DFT results

Within HSE06 ΔSCF on r2SCAN+rVV10 geometries, a C atom (in CH3O; bonded to 3 H and O) of reacted SiPh(OMe)3 (split into C8H11O2Si (on O) and CH3O (on Si)) on dehydrated amorphous SiO2 surface exposing strained silicon atoms and bearing 1.4 free OH groups per square nanometer (areal coverage of 0.69 per square nanometer) (remark: its lab check passed, but had no case like this; one small patch, and a learned potential made the glass; the surface is metastable, as it has a lower form; other products may be lower) is found to have a core-level C 1s binding energy (from the vacuum level of the adsorbate-free surface, calibrated to one measured line) of 291.58 eV.